DFT results

[r2SCAN meta-GGA] Y4HfZrAs5P (space group Cm, no. 8): calculated band-gap energy = 0.00 eV
[DFT (PBEsol)] CsEuF3 (space group Pm-3m), La substituting for Eu, 1 in 8: substitution energy = 1.02 eV